First-principles data

| Formula | Functional | Remark | Mass density of the insulator [g/cc] | ε∞ of the gate dielectric |
|---|---|---|---|---|
| Nd0.9Sc0.1O1.5 in contact with GaN | r2SCAN meta-GGA | a learned potential made the glass | 6.361 | 4.146 |
| Si0.5Ti0.5O1.22N0.52 in contact with 4H-SiC | r2SCAN meta-GGA | a learned potential made the glass | 2.801 | 3.777 |
| Zn0.6La0.4O1.2 in contact with Si | r2SCAN meta-GGA | a learned potential made the glass; this method failed its lab check | 5.802 | 4.058 |
| Si0.9P0.1O2.05 in contact with GaN | r2SCAN meta-GGA | a learned potential made the glass | 2.261 | 2.149 |
| amorphous La0.8Sc0.2O1.09N0.27 on GaN | r2SCAN meta-GGA | a learned potential made the glass | 5.633 | 4.678 |
| amorphous B2Hf2O7 on 4H-SiC | r2SCAN meta-GGA | a learned potential made the glass | 5.603 | 3.046 |
| Si2Ta2O9 in contact with SiGe3 | r2SCAN meta-GGA | a learned potential made the glass; this method failed its lab check | 4.570 | 2.940 |
| Ca0.7Ti0.3O1.3 in contact with GaN | r2SCAN meta-GGA | a learned potential made the glass | 2.916 | 3.285 |
| Zr0.6Al0.4O1.8 in contact with single-layer WS2 | r2SCAN meta-GGA | a learned potential made the glass; this method failed its lab check | 4.509 | 3.832 |
| Al0.5Si0.5O1.27N0.32 in contact with single-layer MoSe2 | r2SCAN meta-GGA | a learned potential made the glass; this method failed its lab check | 2.522 | 2.599 |
| amorphous Zr0.9Ba0.1O1.9 on 4H-SiC | r2SCAN meta-GGA | a learned potential made the glass | 5.258 | 4.340 |
| amorphous Lu0.6Ta0.4O1.9 on monolayer WSe2 | r2SCAN meta-GGA | a learned potential made the glass; this method failed its lab check | 8.695 | 3.893 |
| amorphous Hf0.8Si0.2O2 on GaAs | r2SCAN meta-GGA | a learned potential made the glass; this method failed its lab check | 7.285 | 3.510 |
| Y0.7Ta0.3O1.8 in contact with 4H-SiC | r2SCAN meta-GGA | a learned potential made the glass | 6.032 | 3.874 |
| amorphous B0.9P0.1O1.6 on 4H-SiC | r2SCAN meta-GGA | a learned potential made the glass | 1.589 | 1.922 |
| B0.8Ba0.2O1.4 in contact with single-layer WSe2 | r2SCAN meta-GGA | a learned potential made the glass; this method failed its lab check | 2.740 | 2.285 |
| Ga0.9Sr0.1O1.45 in contact with 4H-SiC | r2SCAN meta-GGA | a learned potential made the glass | 4.757 | 3.257 |
| Ga2Sn2O7 in contact with 4H-SiC | r2SCAN meta-GGA | a learned potential made the glass | 5.742 | 3.838 |
| Hf0.7Tm0.3O1.85 in contact with InGaAs2 | r2SCAN meta-GGA | a learned potential made the glass; this method failed its lab check | 9.140 | 4.100 |
| Pr0.7Al0.3O1.5 in contact with Ge7Sn | r2SCAN meta-GGA | a learned potential made the glass; this method failed its lab check | 5.675 | 3.821 |
| Ta0.9Be0.1O1.43N0.61 in contact with 4H-SiC | r2SCAN meta-GGA | a learned potential made the glass | 7.499 | 4.977 |
| P0.6Ho0.4O2.1 in contact with GaN | r2SCAN meta-GGA | a learned potential made the glass | 4.431 | 2.583 |
| Lu2Zr2O7 in contact with SiGe | r2SCAN meta-GGA | a learned potential made the glass; this method failed its lab check | 7.230 | 4.061 |
| Mg0.5Zr0.5O0.91N0.39 in contact with GaN | r2SCAN meta-GGA | a learned potential made the glass | 4.284 | 4.499 |
| amorphous Sn0.5Ti0.5O1.45N0.36 on GaN | r2SCAN meta-GGA | a learned potential made the glass | 4.715 | 5.062 |
| Ta0.7Ga0.3O2.2 in contact with Si | r2SCAN meta-GGA | a learned potential made the glass; this method failed its lab check | 6.275 | 3.552 |
| HfO1.22N0.52 in contact with Si3Ge | r2SCAN meta-GGA | a learned potential made the glass; this method failed its lab check | 9.632 | 5.165 |
| Y0.8Mg0.2O1.4 in contact with GaN | r2SCAN meta-GGA | a learned potential made the glass | 4.769 | 3.716 |
| Ga0.6Dy0.4O1.5 in contact with GaN | r2SCAN meta-GGA | a learned potential made the glass | 6.424 | 3.509 |
| Mg0.7Ba0.3O in contact with GaN | r2SCAN meta-GGA | a learned potential made the glass | 3.943 | 3.156 |
| Ga0.7Ti0.3O1.65 in contact with GaN | r2SCAN meta-GGA | a learned potential made the glass | 4.317 | 3.647 |
| SiO1.22N0.52 in contact with InAlAs2 | r2SCAN meta-GGA | a learned potential made the glass; this method failed its lab check | 2.412 | 2.592 |